Computed values

Calculations on the reaction Ru(C6H6)(chd)* → Ru(cyclo[CH2CHCHCHCHCH])(C6H6)* + H* on Ru(0001) precovered with 7.5 H per nm² (1.59 nm² cell, chd: 1,3-cyclohexadiene) with harmonic transition-state theory on optB88-vdW//rev-vdW-DF2 (remark: the same calculation in rev-vdW-DF2 missed its lab check on clean surfaces' barriers; may be too fast, as any rise to the separated fragments isn't counted) yield a log10(k$_{1}$/s⁻¹), forward step, T = 200 °C of 2.2, a log10(k$_{1}$/s⁻¹), forward step, T = 300 °C of 4.0 and a log10(k$_{1}$/s⁻¹), forward step, T = 400 °C of 5.4.
With ωB97M-V//ωB97X-D3(BJ), we obtain for electron-impact ion-pair formation from gas-phase MoCl$_{4}$(OH) yielding MoCl$_{4}$⁺ and OH⁻ (remark: not checked against measurements) a 0 K thermochemical limit for the reaction of 9.66 eV.
With DD-PBE0, we obtain for Cl interstitial in amorphous In-Ga-O (In:Ga = 1:1) (averaged across sites, E$_{F}$ at the CBM, relative to half the Cl$_{2}$ energy) (remark: a learned potential made the glass; not checked against measurements) a defect formation energy, q = -1 of -0.79 eV.
Calculations on F at an interstitial site in GaN (charge -1, atom: F with 6 Ga at 1.98 to 2.56 Å and 6 N at 2.31 to 2.43 Å, part of the defect) with HSE06 ΔSCF on r2SCAN geometries (remark: such values missed their lab check, which had only other elements) yield a ΔE$_{B}$(F 1s) relative to F_N (q = +2) of -3.66 eV.
Calculations on the reaction O-H* + HfCl4 → O-HfCl3* + HCl at a full inhibitor layer of acetylacetone (enol) (bound by Hacac + OH* → C5H7O2* + H2O; 2.0 per nm²) on amorphous TiO$_{2}$ surface bearing 4.1 OH groups per nm² (in-plane cell area 1.46 nm²) with optB88-vdW//r2SCAN+rVV10 (remark: not checked against measurements; one patch of a glass that a learned potential made) yield a ΔE$_{TS}$ (vs. separated reactants) of -1.21 eV, a surface reaction barrier starting from the adsorbed state of 0.71 eV, a change in transition-state energy due to the inhibitor (inhibited − uninhibited, most favorable site on each) of 0.17 eV, a final-state energy with products adsorbed, relative to reactants at infinite separation of -1.54 eV and a reaction energy to the fully separated products, referenced to the separated reactants of -1.05 eV.
Calculations on the reaction [S]* + Hf(OiPr)4 → OiPr* + [S]Hf(OiPr)3 (Hf(OiPr)4 = tetraisopropoxohafnium) at a full inhibitor layer of butanethiol (bound by BuSH → C4H9* + S* + ½ H2; 2.7 per nm²), less one molecule per cell, on clean W(110) surface (1.48 nm² slab cell, gas phase at 10 Pa) with transition-state theory on rev-vdW-DF2//r2SCAN+rVV10 (remark: not checked against measurements; no saddle was found; the products lie above the transition state; with estimated vibrations) yield a log₁₀ of the net reaction rate per surface site (s⁻¹) at 150 °C, side reactions ignored of -44.3, a log₁₀ of the net reaction rate per surface site (s⁻¹) at 250 °C, side reactions ignored of -33.4 and a log₁₀ of the net reaction rate per surface site (s⁻¹) at 350 °C, side reactions ignored of -27.7.
With harmonic transition-state theory on RPBE//rev-vdW-DF2, we obtain for the surface reaction BH$_{3}$_ads → BH$_{2}$_ads + H_ads on single-crystal Mo(110) a log10(k$_{1}$/s⁻¹), forward step, T = 200 °C of 10.6, a log10(k$_{1}$/s⁻¹), forward step, T = 300 °C of 11.1, a log10(k$_{1}$/s⁻¹), forward step, T = 400 °C of 11.5, a base-10 logarithm of the per-site reverse rate constant in s⁻¹ at 300 °C and unit coverages of 8.3 and a log₁₀ of the surface reaction probability per collision from the gas phase at 300 °C of 0.0.
Calculations on Be on Mo's site in alpha-MoSi2 (I4/mmm) with RPBE (remark: not checked against measurements) yield a P$_{min}$, lowest principal value of the elastic dipole tensor P$_{ij}$ (P > 0 for expansion) of -4.8 eV, an intermediate eigenvalue of the elastic dipole tensor (positive for lattice expansion) of 0.6 eV and a P$_{1}$ (elastic dipole principal values ordered P$_{1}$ ≥ P$_{2}$ ≥ P$_{3}$, positive for dilatation of the crystal) of 0.6 eV.
With rev-vdW-DF2, we obtain for the reaction Al(N(CH3)2)2(Cp)* → Al(N(CH3)2)2* + (Cp)* on Al-terminated RuAl(100) a d$_{TS}$(Al-C), breaking bond of 3.16 angstrom, a magnitude of the TS imaginary frequency with the slab atoms held fixed of 215 cm⁻¹, a net QTAIM charge on the adsorbate in the transition state of -1.12 e and a change in forward activation energy on including zero-point energy of -0.02 eV.
Calculations on an anatase TiO$_{2}$ supercell of 12 formula units with 1 Ti replaced by Sr and 1 O vacancy (most stable arrangement identified, P1 cell fully relaxed at 0 GPa, ideal anatase axis convention with a ≤ b) with DFT-PBEsol (remark: the same calculation in PBEsol on the r2SCAN+rVV10 structure missed its lab check; the anatase cell is partly reconstructed) yield an ε$_{∞}$ along a of 5.88, an ε$_{∞}$ along b of 6.19 and an optical-frequency dielectric constant for E ∥ c of 5.60.
Calculations on H2O adsorbed on bare Rh(111) (coverage 1.01 per nm², intact) with RPBE yield a shortest O_ads–Rh_surf bond distance of 2.43 angstrom.
Calculations on an O atom (neighbours Ga at 1.88 Å (which has 4 O), Ga at 1.91 Å (4 O), In at 2.19 Å (5 O), In at 2.55 Å (6 O); 2.25 Å from the defect) at an O vacancy (charge +2; the missing O was bonded to 4 In and 1 Ga; nearest metals Ga at 2.2 Å, In at 2.2 Å, In at 2.4 Å, In at 2.5 Å and In at 2.6 Å) in non-crystalline In-Ga oxide of metal composition In:Ga = 3:1 (convolved with a 1 eV broadening function, energies calibrated on the observed peak of ZnO) with r2SCAN with half a core hole (remark: such values missed their lab check; a learned potential made the glass; includes a lasting rearrangement of the glass) yield an O K-edge absorption onset at a cross section of 0.25 Mb of 532.28 eV, an absorption-weighted mean photon energy ⟨E⟩ at the O K edge from 528 to 548 eV of 538.79 eV, a 1st peak energy in O K-XANES (of 2 peaks) of 535.8 eV and an absorption peak position E$_{peak}$ at the O K edge (peak 2 of 2) of 539.8 eV.
With r2SCAN+rVV10, we obtain for a freestanding ZrO$_{2}$ membrane with (111) faces and 3 cation layers, derived from the polar oIII polymorph (Pca2_1) (polar along c, unpassivated, lateral cell optimized, areas and face polarities as cut) (remark: not checked against measurements; the film left that phase as it relaxed, and what it became depends on the search) a cation layer 1–2 spacing (numbering from the +P face) of 3.203 angstrom and a cation layer 2–3 spacing (numbering from the +P face) of 3.203 angstrom.
With r2SCAN+rVV10//rev-vdW-DF2, we obtain for atomic P adsorbed on Si-terminated IrSi(011) (axes b < a < c) (remark: the same calculation in rev-vdW-DF2 missed its lab check) a formation energy ΔE$_{f}$ with respect to gaseous PH$_{3}$ and H$_{2}$ of -1.00 eV.
Calculations on an O atom (bonded to 1 In, 1 Ga and 2 Zn; 3.21 Å from the defect) at an O vacancy (charge +2; the missing O was bonded to 2 In and 2 Zn; nearest metals In at 2.0 Å, Zn at 2.4 Å, In at 2.5 Å, Zn at 3.2 Å and Zn at 3.3 Å) in amorphous In-Ga-Zn-O (In:Ga:Zn = 1:1:2) with LAK on r2SCAN geometries (remark: such values missed their lab check; a learned potential made the glass; includes a lasting rearrangement of the glass) yield a NQCC C_Q for ¹⁷O of -2.15 MHz.
With scalar-relativistic r2SCAN, we obtain for a single gas-phase pair of neutral Ba and Os atoms (lowest state found, E(AB) − E(A) − E(B)) (remark: not checked against measurements; lacks spin-orbit coupling, which matters here) an interaction energy ΔE$_{int}$ at 2 Å of -1.154 eV and an interaction energy ΔE$_{int}$ at 2.2 Å of -2.698 eV.
Calculations on the deprotonation of aqueous [Fe(C$_{2}$H$_{3}$N$_{3}$)(H$_{2}$O)$_{5}$]³⁺ to give [Fe(C$_{2}$H$_{3}$N$_{3}$)(OH)(H$_{2}$O)$_{4}$]²⁺ and H⁺ (ligand, in any protonation state: 1,2,4-triazole) with PBE0-D3(BJ)/SMD//B3LYP-D4 with no outer waters and a literature proton hydration energy (remark: the same calculation in ωB97M-V/SMD missed its lab check; the method's mean absolute error on like measurements is 4.1 log units) yield an ionisation constant pKa at 25 °C of -5.7.
With CCSD(T)//ωB97X-D3(BJ), we obtain for the gas-phase dissociative electron attachment e⁻ + In(Me-amd) → In⁻ + Me-amd (Me-amd: N,N'-dimethylacetamidinato) (remark: not checked against measurements; an atom's spin-orbit lowering may be too small) a 0 K thermochemical limit for the reaction of 3.00 eV.
Calculations on Ga on Si's site in β-Si3N4 (P63/m) (charge 0, spin 1/2, about Cs symmetry, nucleus: Si with 4 N at 1.72 to 1.74 Å, 4.22 Å from the atom with the most spin, mean of 2 alike) with DFT-HSE06 yield a spin-up minus spin-down electron count in the atom's Voronoi cell of 0.000 electrons.
Calculations on the loss of one H atom from adsorbed CNC(CH3)NC to the Co/Si-terminated CoSi(100) surface, leaving CNC(CH2)NC* and H* with harmonic transition-state theory on optB88-vdW//rev-vdW-DF2 (remark: the same calculation in rev-vdW-DF2 missed its lab check on barriers) yield a log10(k$_{1}$/s⁻¹), forward step, T = 200 °C of 1.7, a log10(k$_{1}$/s⁻¹), forward step, T = 300 °C of 3.5, a log10(k$_{1}$/s⁻¹), forward step, T = 400 °C of 4.8 and a base-10 logarithm of the per-site reverse rate constant in s⁻¹ at 300 °C and unit coverages of 5.0.
Calculations on a vacancy of Si next to interstitial Cl in diamond cubic Si (Fd-3m) (net spin 1 μB at charge +2 and 0 μB at charge +1) with HISS (remark: may be a broken-symmetry spin state; such barriers missed their lab check, and real ones can be far lower) yield a classical barrier to hole trapping by the defect in charge state +1, from configuration-coordinate curves of 0.31 eV and a hole capture barrier from Marcus theory (initial charge state +1) of 0.02 eV.
Calculations on Al-doped t-HfO$_{2}$ (P42/nmc, 12.5% cation substitution, 3.12% of O sites vacant for charge compensation, dopants filling successive cation planes normal to the polar-phase c axis) (fully relaxed Hf$_{28}$Al$_{4}$O$_{62}$ supercell) with r2SCAN+rVV10 (remark: the tetragonal cell is distorted, and is tetragonal only on average) yield a calculated density of 9.638 g/cm³ and an effective frequency of the polar phonons of 266 cm⁻¹.
With DFT-r2SCAN, we obtain for B at an interstitial site in bixbyite In$_{2}$O$_{3}$ (charge state +3) a distance between B and its 2nd closest neighboring In atom of 2.71 angstrom and a B–In stretching force constant for the 2nd nearest In atom of 4.8 eV/Å².
Calculations on the formation of the loosely bound complex AlF$_{2}$(CO)⁻ and a free F atom by DEA to AlF$_{3}$(CO) in the gas phase with B2GP-PLYP-D3(BJ)//ωB97X-D3(BJ) (remark: not checked against measurements) yield a 0 K thermochemical limit for the reaction of 5.20 eV.
With DFT-r2SCAN, we obtain for a Ga atom (bonded to 4 O; to 5 O without the defect; 2.36 Å from the defect) at an O vacancy (charge +2; the missing O was bonded to 1 In and 2 Ga; nearest metals Ga at 2.3 Å, Ga at 2.4 Å, In at 2.4 Å, Ga at 3.1 Å and Ga at 3.1 Å) in non-crystalline In-Ga oxide of metal composition In:Ga = 2:1 (remark: such values missed their lab check; a learned potential made the glass; the structure isn't a minimum in HSE06; includes a lasting rearrangement of the glass) a ⁷¹Ga quadrupole coupling C_Q (eQV_zz/h) of 42.6 MHz and a quadrupolar asymmetry parameter η$_{Q}$ of 0.40.
With r2SCAN-D4//ωB97X-D3(BJ), we obtain for the dissociation of gaseous AgCl(PH$_{3}$) into AgCl and PH$_{3}$ (remark: not checked against measurements) a BDE(0 K) of 1.50 eV.
Calculations on atomic H adsorbed on Ni/Si-terminated NiSi(111) precovered with 2.6 Si per nm² (1.16 nm² cell) with RPBE//rev-vdW-DF2 (remark: the same calculation in rev-vdW-DF2 missed its lab check on clean surfaces) yield a formation energy with H$_{2}$(g) as the reference state of -0.29 eV and an E$_{ads}$ − E$_{ads}$(clean surface), positive if weaker of 0.24 eV.
Calculations on the gas-phase reaction Ti(OMe)4 → Ti(OMe)3 + OMe with a collision-limit estimate on ωB97M(2)//PBE0-D3(BJ) (remark: not checked against measurements) yield a common logarithm of an upper bound on the high-pressure-limit rate constant in s⁻¹ at 200 °C of -22.4, a common logarithm of an upper bound on the high-pressure-limit rate constant in s⁻¹ at 300 °C of -14.9 and a common logarithm of an upper bound on the high-pressure-limit rate constant in s⁻¹ at 400 °C of -9.5.
With HSE06 (partly with r2SCAN force constants) + T-matrix and Boltzmann transport, we obtain for P substituting for Zn in ZnO (+3 charge state, 1 × 10²⁰ defects per cm³, excluding phonon scattering by free carriers) (remark: the same calculation in r2SCAN missed its lab check on dopants that give free carriers) a mean rate of pure mass-difference scattering of phonons by defects at 1.5 THz of 0.20 ns⁻¹, a mean rate of pure mass-difference scattering of phonons by defects at 2 THz of 0.64 ns⁻¹, a mean rate of pure mass-difference scattering of phonons by defects at 3 THz of 5.2 ns⁻¹ and a mean rate of pure mass-difference scattering of phonons by defects at 4 THz of 17 ns⁻¹.
With ωB97M-V//ωB97X-D3(BJ), we obtain for gaseous GaBr2 (name: gallium dibromide) an E(cation//cation) − E(cation//neutral) of -1.11 eV and an anion relaxation energy (E$_{relaxed}$ − E$_{neutral}$ geometry) of -0.66 eV.
Calculations on the unimolecular decomposition of the free NI$_{3}$ cation to I + NI$_{2}$⁺ with ωB97M-V//ωB97X-D3(BJ) (remark: not checked against measurements; a ground state's spin is unsure) yield a ΔE of dissociation at 0 K of 1.64 eV.
With HSE06 on r2SCAN geometries, we obtain for interstitial H (charge 0; as H on metal; nearest metals Zn at 1.6 Å, Ga at 2.6 Å, Zn at 3.2 Å, Ga at 3.4 Å and In at 3.4 Å) in amorphous In-Ga-Zn oxide (In:Ga:Zn = 1:2:1) (remark: not checked against measurements; a learned potential made the glass; the structure isn't a minimum in HSE06; this form is never the stable one in HSE06) a standard deviation of the complete electron paramagnetic resonance line shape from hyperfine coupling to indium, gallium and hydrogen nuclei of 15.3 mT, an overall ESR hyperfine broadening from In, Ga and H nuclei (standard deviation σ, single dominant nucleus excluded) of 2.1 mT and a spin participation number divided by the number of atoms in the cell (N ≈ 170) of 0.025.